{"formula": "GaZnF5", "sg": "#71", "case": "+1.5% [100] uniaxial strain", "xc": "PBEsol", "hole effective mass (harmonic mean over directions) [m_e]": 1.907, "applied uniaxial stress (σ > 0 for tension) [GPa]": 3.338}
{"formula": "CdSiF6", "sg": "#148", "xc": "WC", "remark": "doubtful", "hole effective mass (harmonic mean over directions) [m_e]": 2.598}